| compound | space group | case | experimental value | theory | result |
|---|---|---|---|---|---|
| Si33C31 | Pm, no. 6 | - | - | DFT (r2SCAN) | shear modulus 191 GPa; Young's modulus 444 GPa |
| Sc3C2 | P3m1, no. 156 | - | - | DFT (r2SCAN) | density 3.28 g/cm³; energy above competing phases 22 meV/atom; cohesive energy 6.06 eV/atom |
| hafnium(IV) carbide (HfC) | P63/mmc, no. 194 | - | HfC (NaCl type, Fm-3m): formation enthalpy -219 kJ/mol, or -1.13 eV/atom | DFT (r2SCAN) | formation energy -1.0 eV/atom |
| In2SiS3 | P-1, no. 2 | (100) slab | - | r²SCAN+rVV10 | surface energy 0.2 J/m2 |